Simulation summary

Calculations on LaMg3Sb5Se6S6 in Cm with r²SCAN yield a shear modulus G of 13 GPa and an elastic modulus (E) of 32 GPa.